According to ωB97M-V/SMD//B3LYP-D4, the breaking of the In-Sb bond in a cluster model of InSb, In(OH)2(H2O)-SbH2, on reaction with HBr in the aqueous phase (with 3 extra explicit solvent waters and 1 molar etchant (already assembled), an alternative to the lowest-lying pathway found, new ligand first attaches to the metal center) (remark: this method missed its lab check; the metal has fewer neighbors than in many solids, so may react far more easily than its film; the metal may hold too few waters; ωB97M-V's barriers on metals are below measured ones) has a Δ‡G at 25 °C (greatest increase from the reactants or any preceding local minimum) of 145.9 kJ/mol.
According to optB88-vdW//rev-vdW-DF2, the reaction Cu(hfac)(cod)* → Cu(cyclo[CCH2CH2CHCHCH2CH2CH])(hfac)* + H* on Al-terminated θ-CuAl2(001) (cod: 1,5-cyclooctadiene, hfac: hexafluoroacetylacetonate) (remark: the same calculation in rev-vdW-DF2 missed its lab check; a lower path, on which other bonds change too, may exist; it probably has a faster way to split) has an Ea,app (from the gas-phase reactant) of -1.94 eV.
According to HISS, Mg on Si's site next to Ti on Si's site in beta-Si3N4 [P63/m] (net spin 0 μB at charge 0 and 1 μB at charge -1, in a metastable form at charge -1) (remark: one vibration describes it poorly; the carrier changes its orbital on the way; such barriers missed their lab check, and real ones can be far lower) has a classical barrier to hole trapping by the defect in charge state -1, from configuration-coordinate curves of 0.29 eV.
At the LAK ΔSCF on r2SCAN geometries level, an In atom (neighbours O at 2.06, 2.13, 2.19, 2.22 and 2.22 Å; nearest metal Ga at 3.04 Å; 1.96 Å from the defect) at an O vacancy (charge +2; the missing O was bonded to 2 In, 1 Ga and 1 Zn; nearest metals In at 2.0 Å, Ga at 2.1 Å, In at 2.6 Å, Zn at 2.8 Å and Zn at 3.2 Å) in amorphous In-Ga-Zn-O (In:Ga:Zn = 3:1:2) (remark: not checked against measurements; a learned potential made the glass; includes a lasting rearrangement of the glass; without the cell's charged background, about 0.2 eV higher per unit of positive charge) shows an indium 3d core-level binding energy minus its mean value in the film without defects of 0.39 eV.
According to LAK on r2SCAN geometries, an O atom (bonded to 1 Ga and 2 Zn; 2.92 Å from the defect) at an O vacancy holding two H (charge 0; as two H on metals; the missing O was bonded to 4 Zn; nearest metals Zn at 1.6 Å, Zn at 2.1 Å, Zn at 2.1 Å, Zn at 2.7 Å and Zn at 3.5 Å) in amorphous GaZnO_x (Ga/Zn = 1/5) (remark: such values missed their lab check; a learned potential made the glass; includes a lasting rearrangement of the glass) has a ¹⁷O quadrupole coupling constant (C_Q) of 5.32 MHz.
According to DFT (r2SCAN), an extra Ir atom in amorphous SiOₓ with x = 1.75 (charge +1, mean over cells' lowest sites) (remark: this method missed its lab check; the glass is a bond-switching model) has a nearest-neighbor distance of Ir of 2.20 Å.
According to DFT (r2SCAN), the recoil ejection of GaF from the surface of reconstructed OH-terminated amorphous InGaZnO4 after substitution of OH by F at an areal density of 6.9 nm⁻² (kick along the outward normal to the group GaF as a whole with ligands that it shared with its neighbours, which has 3 Ga-O, 1 Ga-F and 1 F-In bonds to the surface and whose Ga lies 1.70 Å below the highest atom, 1.16 nm² cell at 0 K) (remark: not checked against measurements; a learned potential made the glass) has a frozen-geometry removal energy E_rem of neutral GaF of 9.38 eV.
At the binary-encounter-Bethe (BEB) theory on G0W0 levels//ωB97X-D3(BJ) level, gaseous MoMe2 (name: dimethylmolybdenum) (remark: not checked against measurements) shows a σ_ion (total, electron impact, 8 eV) of 0.0507 Å², a σ_ion (total, electron impact, 10 eV) of 0.828 Å², a σ_ion (total, electron impact, 12 eV) of 2.05 Å², a σ_ion (total, electron impact, 15 eV) of 4.04 Å², a σ_ion (total, electron impact, 20 eV) of 7.25 Å² and a σ_ion (total, electron impact, 30 eV) of 11.2 Å².
At the r2SCAN on r2SCAN+rVV10 geometries level, intact adsorbed EtOH on hydroxylated monoclinic HfO2(001), with 7.6 bridging OH per nm² (coverage 0.95 per nm²) shows an adsorbate-induced vacuum level shift relative to the adsorbate-free surface of -0.64 eV.
At the r2SCAN+rVV10 level, a Cl atom (bonded to Al; accepting an H bond from O) of intact adsorbed AlMe2Cl on hydroxylated anatase TiO2(001) surface (4.7 terminal OH/nm²) (coverage = 0.78/nm2) (remark: the real surface's full reconstruction is left out; at best metastable, as a reacted form is lower) shows a d(Cl–Al) of 2.20 Å, a H···acceptor distance of the hydrogen bond accepted from O of 2.16 Å and a vertical distance above the highest heavy atom of the adsorbate-free surface of 1.8 Å.
At the DFT (r2SCAN) level, Al on the Ni site at the (111) twin boundary in MnP-type NiSi (solute on the most highly compressed Ni site, 1.14 nm² of boundary per solute atom) (remark: not checked against measurements) shows a solute segregation energy, referenced to a substitutional site in bulk NiSi (negative values favour segregation) of -0.09 eV.
At the HSE06 on r2SCAN geometries level, In2O3 (Ia-3) doped on In sites at an atomic ratio Pb/(Pb + In) = 6.25% (1.9×10²¹ cm⁻³) (neutral impurity under periodic boundary conditions, site surrounded by 6 O, site-symmetry group 2, cell held at the undoped r2SCAN lattice, without spin-orbit coupling) (remark: not checked against measurements; another form is close in energy, and other methods may prefer it; unreliable, as the coarse k-mesh may polarize the carriers falsely; its carriers are neither clearly free nor bound) shows a VB edge exchange splitting (minority spin minus majority spin) of 0.054 eV.
According to RPBE//rev-vdW-DF2, the reaction Rh(EtCp)(chd)* → Rh(chd)* + (EtCp)* on Rh(211) precovered with 7.3 CO per nm² (1.78 nm² cell, chd: 1,3-cyclohexadiene) (remark: the barrier may be far too high, as the path may not begin at the reactant's lowest pose; a lower path may have been missed) has an Ea,app (from the gas-phase reactant) of 3.48 eV.
According to BEEF-vdW on rev-vdW-DF2 geometries, an ordered monolayer of the phosphonic acid C8H19O3P (R-PO(OH)2 → RPO3H* + H*, R = octyl, H* on a surface anion) on bare rutile GeO2(110) (2.8 molecules/nm², 1 per cell) (remark: this kind of calculation missed its lab check; sensitive to the slab's thickness; such changes were mostly too negative) has a work function shift relative to the uncoated surface, from the vacuum potential step in the absence of band bending of -2.33 eV.
At the DFT (LDA) level, monoclinic (P21/c) Hf0.5Zr0.5O2 with Gd on 12.5% of the cation sites and F on 6.25% of the anion sites (stress-free, one quasi-random Hf14Zr14Gd4O60F4 cell) (remark: not checked against measurements) shows an E − E_Pca2_1 of -31.7 meV per formula unit.
At the r2SCAN+rVV10 on r2SCAN geometries level, the recoil ejection of H from the surface of Si(110):H (one H per top Si atom) plus 4.8 nm⁻² of extra H (outermost H atom with 1 H-Si bond to the surface, recoil along the outward surface normal, 1.25 nm² cell, 0 K) (remark: the same calculation in r2SCAN missed its lab check on differences between elements' cohesive energies) shows a frozen-geometry removal energy E_rem of neutral H of 3.82 eV.
According to LAK on r2SCAN geometries, an O atom (bonded to 3 Ga; 3.41 Å from the defect) at an O vacancy holding one H (charge -1; as H on metal; the missing O was bonded to 3 Ga; nearest metals Ga at 1.7 Å, Ga at 1.7 Å, Ga at 1.7 Å, Ga at 3.5 Å and Ga at 3.7 Å) in amorphous In-Ga-Zn oxide (In:Ga:Zn = 1:4:1) (remark: such values missed their lab check; a learned potential made the glass; metals trap two of the electrons, and in HSE06 such forms are almost never as stable as charge +1) has a ¹⁷O quadrupole coupling constant (C_Q) of -4.09 MHz.
According to RPBE, tantalum diffusion along the Σ5 (210)[001] symmetric tilt grain boundary in fcc copper (remark: the same calculation in r2SCAN missed its lab check; may depend on the cell's width) has an activation energy for diffusion along [001] (including any defect formation energy) of 0.98 eV, a minimum activation energy over directions, referenced to bulk diffusion of -0.78 eV and a lowest grain-boundary diffusion activation energy relative to bulk, including the segregation energy of -1.14 eV.
At the LDA on r2SCAN+rVV10 geometries level, a ferroelectric Pca2_1 HfO2(001) film sandwiched between W(110) electrodes under short-circuit conditions (8 cation planes thick, bcc W strained to fit the film, abrupt single-domain model, polarization counted from cubic fluorite, with 1/2 O removed for each outermost cation at its top interface, polarized toward the top interface) (remark: not checked against measurements; includes any change in the interface's reconstruction) shows a ΔE vs. stoichiometric interface (ref. O2, 0 K, no correction) of 4.99 eV per O removed.
According to DFT-PBEsol, the band of the Zn-O stretch of O bonded to Mo and Zn (mixed with the Zn-O stretch of O bonded to Mo and three Zn; one mode per cell) at the reacting site after the step MoO2Cl2 → MoO2Cl* + Cl* on bare wurtzite ZnO(10-10) (1.3 nm² cell) (remark: not checked against measurements; the product may have lower forms; rough, from few k-points) has a total in-plane IR intensity per cell (both components added) of 52 km/mol.
According to HSE06 on r2SCAN geometries, the nearest metal to an H on metal at an O vacancy holding two H (charge +2) in amorphous In-Ga-Zn oxide (In:Ga:Zn = 3:1:1) (remark: such values missed their lab check, which had only other elements; a learned potential made the glass) has a mean absolute nuclear quadrupole coupling constant C_Q of indium-115 across 4 sites where that atom is indium of 190 MHz, a lower end of the range of ¹¹⁵In C_Q magnitudes at 4 indium sites of 87 MHz, an unsigned quadrupolar coupling C_Q of the ¹¹⁵In nucleus, greatest value among 4 sites where the species is In of 332 MHz and a site-to-site variation in the absolute ¹¹⁵In quadrupole coupling constant C_Q (1σ, 4 indium sites) of 105 MHz.
According to B3LYP-D4/C-PCM, the first intermediate in the aqueous cleavage of the Zr-O bond of Zr(OH)3-OZr(OH)3 (a cluster model of ZrO2) by HF (2 further explicit waters, etchant at 1 mol/L, a path on which the metal first binds the new group; at this point: with the bond whole and a new group other than water on the metal) has a d(Zr–O) for the bond to the leaving group of 1.981 Å, a Zr-F bond length (entering group) of 2.015 Å and an angle subtended at the central atom by the added group and the leaving group of 103 degrees.
At the r2SCAN+rVV10 level, the reaction La-O + HBr → La-Br + H-O of one molecule with one La-O bond in a-LaAlO3 (one 2.67-Å bond chosen as typical, the La under attack bonded to 7 O, the departing O to 1 Al and 3 La at 100°, 102° and 103° to that bond, in the reacted structure) (remark: a learned potential made the glass; other bonds change too; the molecule falls apart with no barrier) shows a La–O distance (attacked atom to leaving atom) of 3.43 Å, an internuclear distance r between the attacked lanthanum and the bromine of the attacking molecule of 3.12 Å, a separation between the incoming molecule's Br and the transferred H of 4.15 Å and a separation between the departing oxygen and the hydrogen being transferred of 1.01 Å.
At the RPBE level, Si dangling bond back-bonded to two Si and one O near the HfO2/Si(001) interface (0.6 Å into the Si from interface 2, the lower (001) face of Si against HfO2, total charge 0, reaction: among the atoms of Si-F + H2O, a step that breaks Si-F, Hf-O, O-Hf, Hf-O and O-H and forms Si-O, O-Hf, O-H, Hf-F and Hf-O) (remark: one path at one site in one model; an end point may not be fully relaxed; the products have a lower arrangement; not checked against measurements) shows a reaction energy ΔEr (EFS − EIS) of 1.47 eV.
At the HSE06//r2SCAN+rVV10 level, the clean TiO2-terminated tetragonal SrTiO3(001) surface after substitution of 7.4 O nm⁻² by 2 F each (surface unit cell of 1.21 nm²) (remark: a rebuilt layer, which a real surface needn't reach; the slab may be too thin) shows a valence band maximum of the slab's upper half relative to vacuum of -7.83 eV and an E_LUMO − E_vac for the upper half of the slab of -3.70 eV.
At the RPBE//rev-vdW-DF2 level, the reaction N2O* → NO* + N* on Mo(110) precovered with 1.8 CH2CHCHCH2 per nm² (1.12 nm² cell) (remark: the layer has a lower arrangement that the search missed; the layer rearranges into a higher form than its reference, and a lower one may exist) shows an Ea,app (from the gas-phase reactant) of -1.37 eV.
At the r2SCAN+rVV10 level, the reaction Al(CH3)2* → AlCH3* + CH3* (decomposition of an adsorbed fragment; the group's CH3 moves to a surface Al atom that is three or more bonds from its site, and its Al atom bonds to a surface N atom that is two bonds from its site) at two bonded surface atoms (Al-H and N-Al(CH3)2) on (10-10)-oriented AlN surface, otherwise free of adsorbates (1.23 nm² surface cell) (remark: not checked against measurements) shows a ΔE_rxn of -0.32 eV and a reaction energy (to the product, at the best site found) of -0.58 eV.
According to HSE06 (partly with r2SCAN force constants) + T-matrix and Boltzmann transport, a Rh dopant on a C site in 4H-SiC [P63mc, #186] (4H polytype, C k site, charge state -1, Rh relaxed off-site, free-carrier scattering neglected, defect concentration 1×10²⁰ cm⁻³) (remark: the same calculation in r2SCAN missed its lab check on dopants that give free carriers; from a small supercell, whose images affect the defect strongly) has a mean phonon-defect scattering rate at 2 THz (mass perturbation only) of 0.94 ns⁻¹, a mean phonon-defect scattering rate at 3 THz (mass perturbation only) of 6.9 ns⁻¹, a mean phonon-defect scattering rate at 4 THz (mass perturbation only) of 42 ns⁻¹, a mean phonon-defect scattering rate at 6 THz (mass perturbation only) of 370 ns⁻¹, a mean phonon-defect scattering rate at 8 THz (mass perturbation only) of 88 ns⁻¹ and a mean phonon-defect scattering rate at 12 THz (mass perturbation only) of 73 ns⁻¹.
At the DFT (r2SCAN) level, Mn on N's site in Ta4N3 [I4/mmm] (vacancy-ordered rock-salt structure, the lowest of the inequivalent sites) shows a Mn Bader charge of -1.54 e, a Mn magnetic moment of 0 μB, a defect relaxation volume of 11.6 Å^3 and a shortest Mn-Ta interatomic distance of 2.25 Å.
According to PBEsol on HSE06 geometries, an N vacancy (charge +1; 1.2 Å into the amorphous Si3N4 from the interface at the metal face (0001) of Al0.25Ga0.75N; nearest its centre are Ga at 1.8 Å, Si at 1.8 Å and Si at 1.8 Å) in a stack of Si3N4 on the polar faces of Al0.25Ga0.75N (remark: atoms' shifts narrowly missed their lab check; one small model of the interface) has an initial-state N 1s BE with the defect minus that without it, for one atom 2.9 Å from the defect center of 0.53 eV, an average initial-state N 1s BE shift due to the defect for the 2 atoms in the lower-valued of 2 groups 3.0 Å from its center of 0.49 eV, a defect-induced N 1s BE shift without final-state effects (one atom 3.0 Å from the defect center, higher signed value of the 2 site types there) of 0.75 eV, an initial-state N 1s BE with the defect minus that without it, for one atom 3.1 Å from the defect center of 0.50 eV, an initial-state Si 2p BE with the defect minus that without it, for one atom 3.3 Å from the defect center of 0.50 eV and an initial-state Si 2p BE with the defect minus that without it, for one atom 3.4 Å from the defect center of 0.52 eV.
At the DFT (r2SCAN) level, the complex formed by a C dopant on a P site and a Sn dopant on an In site in InP (charge 0, C3v symmetry, local vibrational mode: the highest of 2, mainly a stretch of Sn-C) shows a harmonic vibrational frequency shift on substituting ¹³C for the defect's ¹²C of -20.0 cm⁻¹.
At the harmonic transition-state theory on optB88-vdW//rev-vdW-DF2 level, Cl loss from SiH2Cl2* to give SiH2Cl* and Cl* on the Si-terminated (10-12) facet of NbSi2 already carrying 13.7 Si adatoms per nm² (1.53 nm² surface supercell) (remark: the same calculation in rev-vdW-DF2 missed its lab check on clean surfaces' barriers; the layer has a lower arrangement that the search missed) shows a 200 °C forward rate constant, log10(k/s⁻¹) of 4.9, a 300 °C forward rate constant, log10(k/s⁻¹) of 6.1, a 400 °C forward rate constant, log10(k/s⁻¹) of 7.0 and a log₁₀ of the surface reaction probability per collision from the gas phase at 300 °C of -5.1.